When Hf3NbC4 in Pm-3m is calculated with r2SCAN, the bulk modulus is 263 GPa.
When Mg3N2 in Pn-3m is calculated with r2SCAN, the bulk modulus is 113 GPa.
We ran r2SCAN on Zr6CI12 in R-3 and found that its bulk modulus is 12 GPa.
We ran r2SCAN on Nb3P in Pm-3n and found that its bulk modulus is 197 GPa.